When dicobalt hexacarbonyl tert-butylacetylene adsorbed on hydroxylated monoclinic HfO2(-111), with 2.3 terminal OH and 2.3 bridging OH per nm² (coverage 0.76 × 10¹⁴ cm⁻², molecular state) is calculated with ωB97M-V//r2SCAN+rVV10 (remark: not checked against measurements), the adsorbate binding energy Eb (more negative = stronger binding) is -1.25 eV.